Calculated properties

Within r²SCAN, CaAu2Al (space group Pnma) is found to have a calculated bandgap of 0.0 eV. Within HSE06, ScRhTe (space group F-43m) is found to have a calculated bandgap of 1.1 eV.